First-principles data

Within hybrid DFT (HSE06), trigonal Ni2LaMgAs2 in P-3m1, No. 164 is found to have a calculated electronic band gap of 0.0 eV.

orthorhombic Ga3AlNi10Mn2 in Amm2, No. 38 was studied in DFT (r2SCAN), where its calculated electronic band gap equals 0.0 eV.